Calculated properties

Q: What does DFT (r2SCAN) give for amorphous Hf2Si2O5N2 with one added Cu atom (charge state -1, EF at midgap, averaged over the lowest-energy site of each cell) (remark: not checked against measurements; a learned potential made the glass)?
A: The heat of solution relative to bulk Cu is 2.35 eV and the E_sol vs. isolated Cu atom is -1.55 eV.

Q: What does HSE06-D3(BJ)//r²SCAN+rVV10 give for the reaction O-Zr(NMe2)3* + H2O → O-Zr(NMe2)2(OH)* + HNMe2 (co-reactant's ligand exchange; following O-H* + Zr(NMe2)4 → O-Zr(NMe2)3* + HNMe2; the grafted Zr is bonded to two O of the surface) on hydroxylated monoclinic ZrO2(-111), with 4.5 bridging OH per nm² (1.33 nm² cell) (remark: r2SCAN+rVV10 missed its lab check on barriers; a higher saddle may lie on the way; the barrier may be largely the molecule's release from another site)?
A: The activation energy with respect to the adsorbed reactant is 1.28 eV, the ETS − E(separated reactants) is 0.10 eV and the Ea,rev (from adsorbed products) is 0.91 eV.